| crystal | system | functional | remark | E_bind (>0 = bound) relative to free SH•, charge 0 before and after [eV] | binding energy (positive if bound) relative to a free SH radical (Fermi level at the VBM of Si0.75Ge0.25) [eV] | binding energy (positive if bound) relative to a free SH radical (Fermi level at mid-gap of Si0.75Ge0.25) [eV] | binding energy (positive if bound) relative to a free SH radical (Fermi level at the CBM of Si0.75Ge0.25) [eV] |
|---|---|---|---|---|---|---|---|
| Si dangling bond (backed by two Ge and one Si) with added SH near the interface of HfO2/SiO2 on Si0.75Ge0.25(001) strained to Si | in Si0.75Ge0.25, 0.6 Å from interface 4 (lower (001) face of Si0.75Ge0.25, against SiO2) | DFT (r2SCAN) | one site in one model; the site was built around H, so may be tight; a lower structure may be missing; not checked against measurements | 2.32 | 2.32 | 2.31 | 2.03 |